Calculated properties

crystal; space group; method; result
Ta2K3BS11; Cc; r2SCAN+rVV10; "average Bader volume of K 21.5 Å^3; average Bader volume of Ta 12.0 Å^3; average Bader volume of B 4.7 Å^3; average Bader volume of S 28.7 Å^3"
TaCoSr2O6; Fm-3m; r2SCAN+U; "average Bader volume of Sr 15.2 Å^3; average Bader volume of Co 7.0 Å^3; average Bader volume of Ta 8.7 Å^3; average Bader volume of O 11.9 Å^3"
W3Te4; R-3; r2SCAN+rVV10; "average Bader volume of W 15.8 Å^3; average Bader volume of Te 33.1 Å^3"
Sc3YSe4; Cmmm; DFT-r2SCAN; "average Bader volume of Y 15.4 Å^3; average Bader volume of Sc 11.8 Å^3; average Bader volume of Se 29.8 Å^3"